Computed values

Crystal & Symmetry & Method & Separation of the two highest valence bands in the VBM spin channel [eV] \\
\hline
AgMnAs2O7 & C2 & r2SCAN+U & 0.08 \\
Ba3CuNb2O9 & C2/m & DFT (r2SCAN) & 0.47 \\